Simulation summary

| compound | symmetry | system | method | remark | result |
|---|---|---|---|---|---|
| inward diffusion of O at the ferromagnetic Co(0001) surface | - | 2.1 O nm⁻², initial state: lowest-energy site ≤ 2.15 Å deep, final state: lowest-energy site 2.15–4.3 Å deep | rev-vdW-DF2 | - | overall electronic energy barrier (w/o ZPVE) 1.76 eV; ZPE correction to Ea 0.01 eV; pre-exp. factor (300 °C) 5.1e+12 s⁻¹ |
| adsorbate-free Cu(111) surface | - | ordered monolayer of the thiol C11H24S (R-SH → RS* + ½ H2, R = undecyl), areal density 3.64 nm⁻², 1-molecule supercell | rev-vdW-DF2 | this kind of calculation missed its lab check; without the metal adatoms that real thiolates bind; such tilts were far too large | chain tilt angle from the surface normal 53 degrees |
| the reaction cyclo[CH2CH2CH2CH2CH2]* → cyclo[CH2CH2CH2CH2CH]* + H* on Al-terminated Al3Ti(110) | - | - | harmonic transition-state theory on rev-vdW-DF2 | this method missed its lab check on barriers | log10 of the forward rate coefficient in s⁻¹ at 200 °C -2.4; log10 of the forward rate coefficient in s⁻¹ at 300 °C 0.1; log10 of the forward rate coefficient in s⁻¹ at 400 °C 1.9; log10 of the reverse rate coefficient in s⁻¹ per surface site at 300 °C, for unit coverages of the reacting species 4.8; log10 of the fraction of gas-phase collisions with the surface that lead to reaction at 300 °C -12.4 |
| the bcc W(110) / Ir2Si-terminated MnP-type IrSi(101) junction | - | listed from the bottom up, matched at 15:4 surface cells, strained by up to 2.4%, close-packed rows parallel | PBEsol+SOC + Landauer transport | the same calculation in r2SCAN missed its lab check on sharp joins of pure metals; an idealized interface; may not be converged; a lower structure may exist | resistance–area product (RA) 4.80 fΩ m²; electron reflection coefficient R (mean), bottom W side incidence 82.1 %; average reflection probability of electrons arriving from the overlying IrSi 45.0 %; Landauer conductance per unit area 0.1323 ×10¹⁵ S/m² |
| one O atom filling a monovacancy 4.3 Å beneath the Rh(111) surface | - | O moves off-site on relaxation | rev-vdW-DF2 | this method missed its lab check on pure metals | O_Rh defect formation energy with chemical potentials from gas-phase H2O minus H2 for O and the elemental solid for Rh 3.68 eV |
| InGaZnO4 (R3m) with H on 2.78% of the O sites (1.4×10²¹ cm⁻³) | - | crystal with Ga and Zn in separate layers, periodic array of neutral dopants, site beside 1 Ga and 3 Zn, at the undoped r2SCAN lattice, lowest competing form, moved to the site beside 1 Zn and 3 In, site symmetry m | r2SCAN | not checked against measurements | energy relative to the preferred form with site symmetry m 0.44 eV; interatomic distance from H averaged over its first nearest neighbors (1NN) 2.222 Å; minimum nearest-neighbor bond length d_min of H 1.773 Å; maximum H–ligand bond length 2.377 Å; displacement Δr of H relative to the host lattice site 0.17 Å |
| NbIr | P4/mmm | r2SCAN structure | HSE06 + Boltzmann transport with a constant mean free path | not checked against measurements; the lattice has imaginary phonons at 295 K in one or more functionals | transverse ordinary magnetoresistance Δρ/ρ0 (three-axis mean, B × mean free path = 100 T·nm) 0.40 %; transverse ordinary magnetoresistance Δρ/ρ0 (three-axis mean, B × mean free path = 1000 T·nm) 12 %; ordinary (orbital) longitudinal magnetoresistance averaged over three axes at a field–mean-free-path product of 100 T nm 0.14 %; ordinary (orbital) longitudinal magnetoresistance averaged over three axes at a field–mean-free-path product of 1000 T nm 5.6 % |
| SO2 adsorbed on amorphous SiO2 with 4.1 OH per nm² | - | coverage 0.69 per nm², reacted: 1 of its O on 1 Si, its S on 1 O, inserted into a surface bond, and in the surface 1 Si-O bond opened | HSE06-D3//r²SCAN+rVV10 | the same calculation in r2SCAN+rVV10 missed its lab check; one small patch, and a learned potential made the glass; the surface is metastable, as it has a lower form; other products may be lower | ΔE_ads, reactive, from the gas phase (exothermic < 0) -0.91 eV |
| amorphous Ga2O3 | - | Ga atom (bonded to 4 O; 3.97 Å from the defect) at an O vacancy holding two H (charge 0; as two H on metals; the missing O was bonded to 4 Ga; nearest metals Ga at 1.8 Å, Ga at 2.1 Å, Ga at 2.2 Å, Ga at 2.3 Å and Ga at 3.2 Å) | r2SCAN | not checked against measurements; a learned potential made the glass; with the core hole its sign may differ | Ga 1s XPS binding energy shift (initial-state approximation) referenced to the mean of all Ga sites in the defect-free film -0.33 eV; initial-state chemical shift of the Ga 1s XPS binding energy from the same atom's defect-free value 0.11 eV |
| bare a-HfO2 | - | reaction BuSH → SBu* + H* (by S-H scission; BuSH = butanethiol), 1.19 nm² slab cell, gas phase at 10 Pa | transition-state theory on r²SCAN+rVV10 | this method missed its lab check on sticking probabilities; no saddle was found; one patch of a glass that a learned potential made; the product can fall back, so it assumes a further step that takes 1 s | log10 of the site-normalized net reaction rate in s⁻¹ at 150 °C, with competing channels neglected 4.4; log10 of the site-normalized net reaction rate in s⁻¹ at 250 °C, with competing channels neglected 4.4; log10 of the site-normalized net reaction rate in s⁻¹ at 350 °C, with competing channels neglected 3.5; log10 of the site-normalized net reaction rate in s⁻¹ at 450 °C, with competing channels neglected 1.1 |
| monoclinic zirconia | - | La_{Zr} defect, lowest-energy configuration for each charge state | HSE06 | not checked against measurements | lowest principal value of the force dipole tensor at defect charge q = -1, Fermi level at the top of the valence band (positive when it dilates the crystal) 12.8 eV; elastic dipole P_mid (intermediate eigenvalue, positive for outward expansion of the crystal), charge -1, EF = VBM 18.8 eV; most positive principal value of the elastic dipole tensor for charge state -1, Fermi level pinned at the VBM (positive for an expansive defect) 24.0 eV |
| F_i in a-In-Zn-O (In:Zn = 1:3) | - | fluoride when the charge is -1, F bridging Zn, Zn and In at 2.04, 2.11 and 2.56 Å respectively, Fermi level at the CB minimum, μ_F taken from ½F2 | r2SCAN | a learned potential made the glass; not checked against measurements; one site in one model | E_form, charge state -1 -3.09 eV |
| the gas-phase dissociative electron attachment e⁻ + MoOS → MoS⁻ + O | - | - | PBE0-D3(BJ)//ωB97X-D3(BJ) | not checked against measurements | thermodynamic threshold (T = 0 K) 4.50 eV |
| cyclo[CH(SiCl)CHCHCHCH]* → cyclo[CH(Si)CHCHCHCH]* + Cl* on δ-Ni2Si(100) with Ni termination, lattice axes ordered b < a < c | - | - | r²SCAN+rVV10//rev-vdW-DF2 | the same calculation in rev-vdW-DF2 missed its lab check; no saddle, as the path falls straight to the products | ΔE_max of the proposed path vs. adsorbed reactant 0.00 eV |
| reaction Mo((CH3)3CN)2(N(CH3)2)2(g) + 4 N2H4(g) → Mo(s) + 12 HCN(g) + 17 H2(g) | - | - | RPBE//rev-vdW-DF2 | this method missed its lab check, putting depositions too far uphill | E_elec(products) − E_elec(reactants) 17.37 eV; ΔG_rxn (200 °C, each gas at 1 bar) -2.87 eV; ΔG_rxn (300 °C, each gas at 1 bar) -6.16 eV; ΔG_rxn (400 °C, each gas at 1 bar) -9.49 eV |
| rutile-type TiO2 | - | (111) film strained 50% of the way to the lattice of SnO2, space group Cc, the ideal rutile cell's axes a ≤ b, single domain at 0 K and fixed strain | LDA | the same calculation in r2SCAN+rVV10 missed its lab check; the cell is polar, so this may be a frozen ferroelectric's response; undoped rutile TiO2 comes out much too soft | minimum eigenvalue of the total (electronic + ionic) dielectric tensor 125; intermediate principal static dielectric constant 186; maximum static dielectric eigenvalue ε_max 463 |
| gas-phase ion-pair formation e⁻ + GaH3(OMe2) → GaH2(OMe2)⁺ + H⁻ + e⁻ | - | - | PBE0-D3(BJ)//ωB97X-D3(BJ) | not checked against measurements | thermodynamic threshold (T = 0 K) 8.30 eV |
| the reaction CCCCC* → CCCC* + C* on Al-terminated γ-TiAl(110) | - | - | harmonic transition-state theory on optB88-vdW//rev-vdW-DF2 | the same calculation in rev-vdW-DF2 missed its lab check on barriers; the saddle has no imaginary mode on a rigid slab | log10 of the forward rate coefficient in s⁻¹ at 200 °C -4.4; log10 of the forward rate coefficient in s⁻¹ at 300 °C -1.3; log10 of the forward rate coefficient in s⁻¹ at 400 °C 0.9; log10 of the reverse rate coefficient in s⁻¹ per surface site at 300 °C, for unit coverages of the reacting species 1.6 |
| gaseous Rh(EtCp)(CO) | - | name: carbonyl(ethylcyclopentadienyl)rhodium | ωB97M-V//ωB97X-D3(BJ) | not checked against measurements; spin-contaminated; lacks the spin-orbit correction | anion vertical detachment energy 1.80 eV |
| acid dissociation [Si(H3SiO4)(OH)3] ⇌ [Si(H2SiO4)(OH)3]⁻ + H⁺ in water | - | ligand, in any protonation state: silicate | ωB97M-V/SMD//B3LYP-D4 with 12 explicit outer waters | this method missed its lab check; the method's mean absolute error on like measurements is 1.6 log units; a structure keeps a stray imaginary mode | pK_a at 25 °C 7.5; ΔG°_rxn(25 °C) 43.0 kJ/mol |
| cubic ruthenium monosilicide (RuSi) | Pm-3m, no. 221 | suspended (100)-oriented film, 0.73 nm in thickness,, 5 atomic layers, symmetric Si termination | PBEsol on rescaled r²SCAN geometries | - | Fermi-level DOS per atom 0.758 states/(eV atom) |
| wurtzite GaN with Zn on 12.5% of the cation sites and Zr on 12.5% of the cation sites | - | stress-free, one quasi-random Ga36Zn6Zr6N48 cell | LDA | not checked against measurements | unit-cell dimension a 3.221 Å; unit-cell dimension along the c axis 5.154 Å |
| cubic aluminum phosphide | - | Be_{Al} defect, in the q = -1 charge state | r2SCAN | - | on-site IFC of Be (isotropic) 7.0 eV/Å² |
| amorphous Al2O3 with 7.2×10¹⁴ OH/cm² | - | reaction W(CO)6 → W(CO)5* + CO, 1.11 nm² slab cell, gas phase at 10 Pa | transition-state theory on rev-vdW-DF2//r²SCAN+rVV10 | this method missed its lab check on sticking probabilities; includes a surface proton's move; one patch of a glass that a learned potential made; other bonds change too; the slab has a lower form | log10 of the site-normalized net reaction rate in s⁻¹ at 150 °C, with competing channels neglected -9.6; log10 of the site-normalized net reaction rate in s⁻¹ at 250 °C, with competing channels neglected -7.9; log10 of the site-normalized net reaction rate in s⁻¹ at 350 °C, with competing channels neglected -6.7; log10 of the site-normalized net reaction rate in s⁻¹ at 450 °C, with competing channels neglected -5.8 |